Calculated properties

formula; case; method; remark; quadrupole coupling C_Q of ¹¹⁵In [MHz]
InGaZnO4 with an amorphous structure; In atom (bonded to 5 O at 2.10 to 2.18 Å), pristine structure from quench run 4; HSE06 on r2SCAN geometries; "such values missed their lab check, which had only other elements; a learned potential made the glass"; 112